Calculated properties

(0001)-oriented trigonal MgB<sub>2</sub>C<sub>2</sub> surface (space group P-31m) by PBEsol → WF 3.26 eV